At the r2SCAN+rVV10 level, tetragonal P42/nmc ZrO2 with Sr substituting 3.12% of the cation sites and charge-compensating vacancies on 1.56% of the O sites (clamped to the polar phase's (001) plane at -1% biaxial strain, in its own lowest orientation, one quasi-random Zr31SrO63 cell) shows a mean q_B(Sr) of 1.59 e, a mean q_B(Zr) of 2.69 e and a mean q_B(O) of -1.35 e.
According to r2SCAN+rVV10, Sr:HfO2 in the antipolar Pbca phase, 3.12 cation% Sr, with compensating V_O on 1.56% of O sites (clamped to the polar phase's (001) plane at -3% biaxial strain, in its own lowest orientation, one quasi-random Hf31SrO63 cell) has a mean q_B(Sr) of 1.59 e, a mean q_B(Hf) of 2.72 e and a mean q_B(O) of -1.36 e.